Computed values

LAK on r²SCAN geometries gives an O atom (bonded to 2 Ga and 1 Zn; 2.93 Å from the defect) at interstitial H (charge -1; as H on metal; nearest metals Ga at 1.5 Å, Ga at 3.3 Å, Zn at 3.3 Å, Ga at 3.3 Å and Ga at 3.4 Å) in amorphous GaZnO_x (Ga/Zn = 2/1) (remark: such values missed their lab check; a learned potential made the glass; usually not the lowest form at this charge; includes a lasting rearrangement of the glass) a NQCC C_Q for ¹⁷O of 5.82 MHz.
HSE06 on r²SCAN+rVV10 geometries gives Hf<sub>0.75</sub>Zr<sub>0.25</sub>O<sub>2</sub> in the orthorhombic Pbcn structure with 12.5% Ga on the cation sublattice and 3.12% charge-compensating vacancies on the O sublattice (stress-free, one quasi-random Hf21Zr7Ga4O62 cell) (remark: not checked against measurements) a highest occupied energy level vs. that of the polar Pca2_1 polymorph, aligned on the anions of -0.28 eV and an E<sub>CBM</sub> − E<sub>CBM</sub>(polar Pca21 phase), aligned at the anions of -0.42 eV.
HSE predicts that Zn substituting for Al near the a-Al<sub>2</sub>O<sub>3</sub>/a-InGaZnO<sub>4</sub> interface (0.9 Å into the amorphous Al2O3 from interface 1, at a site bonded to 4 O) (remark: one site in one model; a metastable level; the glass itself may hold the carrier; includes a wider rearrangement of the stack; not converged with the cell's size; this method missed its lab check) has a 0/-1 trap level above the valence band edge of amorphous InGaZnO<sub>4</sub> of 0.96 eV, a trap depth below the conduction band of amorphous InGaZnO<sub>4</sub>, 0/-1 transition of 1.66 eV, a 0/-1 trap level above the valence band edge of amorphous Al<sub>2</sub>O<sub>3</sub> of 0.61 eV and a trap depth below the conduction band of amorphous Al<sub>2</sub>O<sub>3</sub>, 0/-1 transition of 4.83 eV.
LAK on r²SCAN geometries gives an H atom (neighbours Zn at 1.72 Å (which has 3 O), In at 1.99 Å (5 O); nearest O at 2.60 and 2.85 Å) at an O vacancy holding one H (charge 0; as H on metal; the missing O was bonded to 3 In and 1 Zn; nearest metals Zn at 1.8 Å, In at 2.2 Å, In at 2.4 Å, In at 2.4 Å and Ga at 3.7 Å) in InGaZnO<sub>4</sub> (amorphous) (remark: a learned potential made the glass; it may ionize in a larger cell; this form is never the stable one in HSE06) a s-like net spin within the atom's PAW radius of 0.022 electrons.
a mean-field microkinetic model on rev-vdW-DF2 (worse than guessing on published processes) gives thermal ALD of Ru on Ru(0001) from Ru3(CO)12, then HCHO (doses: 10 Pa for 2 s then 100 Pa for 10 s, with 5 s purges) (remark: this model missed its lab check; the model has no sink for the precursor's carbon, so any that stays limits growth; no growth of Ru, with solid C favoured; that may be false, as this functional puts deposition too far uphill; not yet steady; a gap in growth may be false, as a full layer can jam in the model) a net growth per cycle (GPC) of Ru at 400 °C of 0.0083 atoms/nm².
r²SCAN on HSE06 geometries gives Fe on Ga's site next to interstitial Li in wurtzite GaN [P63mc] (charge 0, spin 2, about Cs symmetry, nucleus: Ga with 4 N at 1.92 to 1.95 Å, 3.01 Å from the atom with the most spin) (remark: the isotropic part lacks core polarization; in a test radical the isotropic part was over 25% off the all-electron value) a ⁶⁹Ga isotropic hyperfine coupling of 9.63 MHz and an anisotropic part (A∥ − a<sub>iso</sub>)/2 of the ⁶⁹Ga hyperfine interaction of 0.81 MHz.
optB86b-vdW on r²SCAN geometries predicts that vacancy-assisted tin migration in ditantalum carbide (Ta<sub>2</sub>C) [#164] (on Ta's site, paired with a vacancy of Ta) (remark: not checked against measurements; activation energies built on it missed their lab check) has a migration barrier within the (001) plane of 4.27 eV, an upper bound on the 3D migration barrier of 6.35 eV and a peak energy of the highest impurity–vacancy exchange step, measured from the most strongly bound impurity–vacancy pair of 4.27 eV.
r²SCAN+rVV10 gives SiMe3Cl adsorbed on GaAs(110), with one OH on each top Ga and one H on each top As (coverage 0.74 per nm², intact) (remark: not checked against measurements; the surface is metastable, as it has a lower form; at best metastable, as a reacted form is lower in r2SCAN+rVV10) an adsorption energy E<sub>ads</sub> (negative = exothermic) of -0.52 eV.
transition-state theory on r²SCAN+rVV10 predicts that one He atom in amorphous phase of MgSiO<sub>3</sub> (at one cell's bottleneck, in a ring of 3 Mg, 1 Si and 4 O atoms, centred 2.02 Å from the nearest atom of the undisturbed glass, closest contact He to O 2.15 Å) (remark: not checked against measurements; a learned potential made the glass; uncertain by an order of magnitude or more; a real film may be far more permeable) has a decimal logarithm of the permeability P (mol m⁻¹ s⁻¹ Pa⁻¹) of that simulation cell in the dilute-gas limit at 25 °C of -26.6, a decimal logarithm of the permeability P (mol m⁻¹ s⁻¹ Pa⁻¹) of that simulation cell in the dilute-gas limit at 200 °C of -21.6, a decimal logarithm of the permeability P (mol m⁻¹ s⁻¹ Pa⁻¹) of that simulation cell in the dilute-gas limit at 400 °C of -19.0 and a decimal logarithm of the permeability P (mol m⁻¹ s⁻¹ Pa⁻¹) of that simulation cell in the dilute-gas limit at 900 °C of -16.4.
r²SCAN+rVV10 gives the ligand transfer Cl* + Ga(CH3)3 → CH3* + GaCl(CH3)2, which hands CH3 to a top Hf atom (originally bonded to 4 O and 3 Cl) on Cl-terminated m-HfO<sub>2</sub>(-111) (9.2 Cl nm⁻²) (1.31 nm² cell) (remark: this method missed its lab check on barriers; a lower path may exist; includes the strain of a crowded layer; the saddle may be that of another motion) a ΔE‡ relative to the adsorbed state of 1.50 eV, an energy of the TS referenced to the separated reactants of 1.00 eV and a max_(i<j) (E<sub>j</sub> − E<sub>i</sub>) along the reaction path, including desorption of 1.50 eV.
r²SCAN predicts that a Zn atom (neighbours O at 1.96, 2.00 and 2.03 Å; H at 1.64 Å; nearest metal Zn at 2.92 Å; 1.64 Å from the defect) at two interstitial H from a split H2 (charge 0; as one H on metal and a hydroxyl; the metals nearest to either H are Zn at 1.6 Å, Zn at 1.7 Å, In at 2.6 Å, Zn at 2.6 Å and In at 2.6 Å) in amorphous InZnO_x (In/Zn = 2/1) (remark: not checked against measurements; a learned potential made the glass; with the core hole its sign may differ) has an initial-state Zn 1s core-level shift (CLS) from the mean Zn binding energy in the defect-free film of 0.61 eV and an initial-state zinc 1s core-electron binding energy minus that of the same atom without the defect of 0.08 eV.
HSE06 + one-dimensional multiphonon theory predicts that Zn on Al's site in α-Al2O3 [R-3c] (net spin 1 μB at charge 0 and 0 μB at charge -1) (remark: the carrier changes its orbital on the way; from an extrapolated curve; near or past the s-wave limit, so it only shows fast capture; such values missed their lab check badly, and real capture can be far faster) has a σ<sub>p</sub>(T = 300 K) for direct multiphonon capture of a hole at a defect of charge -1 of 2.4e-13 cm², a σ<sub>p</sub>(T = 150 K) for direct multiphonon capture of a hole at a defect of charge -1 of 4.6e-13 cm², a σ<sub>p</sub>(T = 450 K) for direct multiphonon capture of a hole at a defect of charge -1 of 1.6e-13 cm², a C<sub>p</sub> (300 K, direct multiphonon capture, defect charge q = -1 before capture) of 1.9e-06 cm³/s and an E<sub>a</sub>(σ<sub>p</sub>) near 300 K, q = -1 before capture of -0.02 eV.
r²SCAN+rVV10 predicts that one H2 molecule in amorphous phase of ZrSiO<sub>4</sub> (remark: not checked against measurements; a learned potential made the glass) has a median lowest-site insertion energy E<sub>ins</sub> (5 cells, free-gas reference, negative = bound) of -0.09 eV and a median solution energy over 5 cells with zero-point correction (most favourable site in each, relative to the free gas, negative if bound) of 0.01 eV.
GGA-PBEsol predicts that the band of the umbrella of SiH3 bonded to Ge (one mode per cell) at the reacting site after the step SiH3CH3(g) → SiH3* + CH3* (at the two atoms of one dimer (bare Si and bare Ge)) on otherwise hydrogen-saturated 2×1 silicon (001) surface (2.4 nm² cell) (remark: the product may have lower forms) has a harmonic vibrational wavenumber ν̃ of 802 cm-1.
r²SCAN predicts that Co_Al substitutional defect at the coincidence-site interface of RuAl(110) and TiN(111) with N termination of TiN (substituting on the most open Al site, one solute atom per 1.64 nm², matched at 13:21 surface cells, rotated by 11.3°, TiN strained by 1.7% and -1.2%) (remark: not checked against measurements; an idealized interface, with no sites tried inside the TiN) has an impurity segregation energy with respect to a substitutional lattice site in bulk RuAl (negative if bound) of 0.08 eV.
r²SCAN+rVV10 gives the band of the antisymmetric C-H stretch of CH3 bonded to N (the 3rd highest in wavenumber of 3 such; one mode per cell) at the reacting site before the step O-H* + (O)2Hf(NEtMe)2* → (O)3Hf(NEtMe)* + HNEtMe (earlier: Hf(NEtMe)4 binds at O-H and loses NEtMe as HNEtMe, then the grafted group loses NEtMe as HNEtMe to another O-H) on a-SiO<sub>2</sub> surface at a coverage of 4.1 OH/nm² (1.5 nm² cell) (remark: one small patch, and a learned potential made the glass) an average length of the bonds undergoing the stretching vibration of 1.100 angstrom and a bond-parallel Cartesian force constant k<sub>∥</sub> between the two bonded atoms of 27.6 eV/Å².
RPBE + transition-state theory with r²SCAN vibrations predicts that WSi2 [I4/mmm] (stoichiometric crystal) (remark: the same calculation in r2SCAN missed its lab check on diffusion in compounds; may not be converged with the cell's size; a lower path may exist) has an activation energy for net-transport (non-tracer) diffusion of Si along the c axis at 300 °C of 2.84 eV, a log10 of the mass-transport (non-tracer) diffusion coefficient of Si along the c axis in cm²/s at 100 °C of -39.1, a log10 of the mass-transport (non-tracer) diffusion coefficient of Si along the c axis in cm²/s at 300 °C of -25.7 and a log10 of the mass-transport (non-tracer) diffusion coefficient of Si along the c axis in cm²/s at 400 °C of -22.0.
LC-ωPBE-D3(BJ)/SMD//B3LYP-D4 gives the aqueous cleavage of the Si-O bond of Si(CH=CH2)(CH3)2-OSiH3 (a cluster model of a silylated oxide or low-k film) by OH⁻ (3 further explicit waters, etchant at 1 mol/L, associative path) (remark: this method missed its lab check) a G(reactant complex) − G(separated reactants) at 25 °C of 37.4 kJ/mol, an activation free energy from the separated reactants to the first transition state (Si–O bond formation) at 25 °C of 71.0 kJ/mol, a free energy of the adduct intermediate relative to the isolated reactants at 25 °C of 63.6 kJ/mol, a ΔG‡(TS2) with respect to the separated reactants for Si–O bond scission at 25 °C of 69.3 kJ/mol and a Gibbs free energy of the product complex relative to the separated reactants at 25 °C of 5.0 kJ/mol.
rev-vdW-DF2 predicts that the band of the O-H stretch of weakly hydrogen-bonded OH bonded to three In (one mode per cell) at the reacting site after the step O-H* + HfCl4 → O-HfCl3* + HCl on hydroxylated bixbyite In2O3(111), with 3.4 bridging OH per nm² (1.8 nm² cell) (remark: such values missed their lab check in r2SCAN+rVV10; noisy force constants; the product may have lower forms) has a harmonic vibrational wavenumber ν̃ of 3502 cm-1.
transition-state theory on RPBE with r²SCAN+rVV10's prefactor predicts that a single Pd atom adsorbed at the B step edge (triangular microfacet) of Ag(111) (remark: the same calculation in r2SCAN+rVV10 missed its lab check on barriers; the prefactor is assumed, and may be tenfold off; only a scale, as the barrier is under 3 kT) has a push-out rate per path for descending the step at 25 °C of 1.8e+11 s⁻¹, a push-out rate per path for descending the step at 100 °C of 2.9e+11 s⁻¹, a push-out rate per path for descending the step at 250 °C of 5e+11 s⁻¹ and a push-out rate per path for descending the step at 400 °C of 6.7e+11 s⁻¹.
GGA-PBEsol gives an individual titanium atom adsorbed on the (111) surface of aluminum under an equibiaxial compressive strain of 1.5% (remark: the same calculation in r2SCAN+rVV10 missed its lab check on metal adatoms) a ΔE<sub>ads</sub> from the free atom (negative = exothermic) of -3.725 eV.
HSE06 ΔSCF on r²SCAN geometries gives an O atom (neighbours Ga at 1.83 Å (which has 4 O), Ga at 1.89 Å (4 O), Ga at 1.98 Å (5 O); 2.41 Å from the defect) at interstitial H (charge -1; as H on metal; nearest metals Ga at 1.6 Å, Ga at 1.8 Å, Ga at 3.3 Å, Ga at 3.3 Å and Ga at 3.4 Å) in Ga<sub>2</sub>O<sub>3</sub> (amorphous) (remark: not checked against measurements; a learned potential made the glass; usually not the lowest form at this charge; without the cell's charged background, about 0.2 eV higher per unit of positive charge) an O 1s core-level binding energy shift relative to the O average in the defect-free film of -0.34 eV.
r²SCAN predicts that Ru substituting for Si at the coincidence interface of tetragonal MoSi2(110) with Si-terminated 3C-SiC(111) (one solute atom per 0.71 nm², matched at 4:9 surface cells, rotated by 0.1°, SiC strained by -2% and -2.3%) (remark: this method missed its lab check; an idealized interface, with no sites tried inside the SiC; may not be fully relaxed; includes a transfer of charge that parted faces wouldn't have) has a Δ(2γ_int) per solute atom in the Rice-Wang model, solute on the SiC fracture surface (negative = embrittling) of 0.88 eV and an areal change in work of separation caused by the solute (negative if embrittling), solute on the SiC fracture surface of 0.20 J/m².
r²SCAN+rVV10 gives polar orthorhombic HfO<sub>2</sub> (space group Pca2_1) with 6.25% of the cations replaced by La and 6.25% by V (stress-free, one quasi-random Hf28La2V2O64 cell, single domain, axis 1 the long one and 3 along the polarization as counted from fluorite) (remark: not checked against measurements) an elastic modulus C11 of 311 GPa, an elastic modulus C22 of 364 GPa, an elastic modulus C33 of 376 GPa, an elastic modulus C23 of 130 GPa, an elastic modulus C13 of 101 GPa and an elastic modulus C12 of 120 GPa.
r²SCAN on HSE06 geometries gives the Tc<sub>Ti</sub> defect in tetragonal strontium titanium trioxide [#140] (charge -1, spin 1, about C2h symmetry, nucleus: O with 1 Ti at 1.93 Å, 1 Tc at 1.98 Å and 2 Sr at 2.68 to 2.69 Å, 1.98 Å from the atom with the most spin, mean of 2 alike) (remark: some of the distortion may be the host's own) a ¹⁷O quadrupole coupling constant of -2.27 MHz and a spin density integrated over the atom's Voronoi cell of 0.102 electrons.
HISS gives a dangling bond on an As atom bonded to two Ga and one Al, close to the interface of As-terminated GaAs(001) with Al<sub>2</sub>O<sub>3</sub> (1.0 Å into the GaAs from interface 2, the lower As-terminated (001) face of GaAs against Al2O3, total charge +1, reaction: among the atoms of As-H, a step that breaks As-H and forms As-H and As-As) (remark: one path at one site in one model; the atom ends bonded to another, not bare; not checked against measurements) a final-state energy relative to the neutral passivated site and a hole at the GaAs valence-band maximum of -0.72 eV.
binary-encounter-Bethe (BEB) theory on G0W0 levels//ωB97X-D3(BJ) gives gaseous ScH2(NH2) (name: amidodihydridoscandium) (remark: not checked against measurements) a total ionization cross section at an incident electron energy of 70 eV of 8.08 Å², a total ionization cross section at an incident electron energy of 100 eV of 7.72 Å², a total ionization cross section at an incident electron energy of 200 eV of 6.03 Å², a total ionization cross section at an incident electron energy of 500 eV of 3.52 Å² and a total ionization cross section at an incident electron energy of 1000 eV of 2.13 Å².
ωB97M-V/SMD//B3LYP-D4 gives TS2 of water-mediated Si-N bond cleavage in the SiF<sub>3</sub>-N(SiH<sub>3</sub>)<sub>2</sub> cluster (silicon nitride model) in aqueous solution (no further explicit waters, etchant at 1 mol/L, associative path; at this point: H transfer) a Wiberg bond order between the central Si and the leaving N of 0.52, an IAO charge on the central Si atom of 2.02 e and an intrinsic atomic orbital (IAO) charge of the departing nitrogen of -1.28 e.
G0W0@ωB97X-D3(BJ)//ωB97X-D3(BJ) predicts that gaseous MoOCl(NEt2) (name: chloro(diethylamido)oxomolybdenum) (remark: not checked against measurements; a ground state's spin is unsure) has a BE of occupied level 1 (levels counted from the highest, degeneracies grouped) of 8.0 eV, a BE of occupied level 2 (levels counted from the highest, degeneracies grouped) of 8.5 eV, a BE of occupied level 3 (levels counted from the highest, degeneracies grouped) of 9.1 eV, a BE of occupied level 4 (levels counted from the highest, degeneracies grouped) of 9.7 eV, a BE of occupied level 5 (levels counted from the highest, degeneracies grouped) of 11.1 eV and a BE of occupied level 6 (levels counted from the highest, degeneracies grouped) of 11.2 eV.
r²SCAN predicts that polar orthorhombic (Pca21) HfO2 with Y on 9.38% of the cation sites and V on 9.38% of the cation sites (stress-free, one quasi-random Hf26Y3V3O64 cell) (remark: not checked against measurements) has an a of 5.344 angstrom, a cell parameter b of 5.030 angstrom and a lattice parameter c of 5.084 angstrom.
transition-state theory with Eckart tunneling on r²SCAN-D4//ωB97X-D3(BJ) predicts that the ligand exchange Rh(acac)(COD) + BCl<sub>3</sub> → Rh(COD)Cl + BCl<sub>2</sub>OC(CH<sub>3</sub>)(CHC(CH<sub>3</sub>)(O)) in the gas phase (acac: acetylacetonate, cod: 1,5-cyclooctadiene) (remark: not checked against measurements; overstated, as the saddle lies below the reactants) has a log₁₀ of the second-order rate constant (cm³ molecule⁻¹ s⁻¹) in the infinite-pressure limit at 100 °C of -14.8, a log₁₀ of the second-order rate constant (cm³ molecule⁻¹ s⁻¹) in the infinite-pressure limit at 200 °C of -14.9, a log₁₀ of the second-order rate constant (cm³ molecule⁻¹ s⁻¹) in the infinite-pressure limit at 300 °C of -15.0 and a log₁₀ of the second-order rate constant (cm³ molecule⁻¹ s⁻¹) in the infinite-pressure limit at 400 °C of -15.0.
r²SCAN gives an O atom (bonded to 1 In and 2 Ga; 2.66 Å from the defect) at an O vacancy (charge +2; the missing O was bonded to 2 In and 1 Ga; nearest metals In at 2.1 Å, In at 2.4 Å, Ga at 2.8 Å, Ga at 3.1 Å and Zn at 3.3 Å) in In-Ga-Zn oxide (amorphous, 2:3:1 metal atomic ratio) (remark: not checked against measurements; a learned potential made the glass; includes a lasting rearrangement of the glass; without the cell's charged background, about 0.2 eV higher per unit of positive charge; with the core hole its sign may differ) an initial-state O 1s core-level shift (CLS) from the mean O binding energy in the defect-free film of 0.15 eV and an initial-state oxygen 1s core-electron binding energy minus that of the same atom without the defect of 0.22 eV.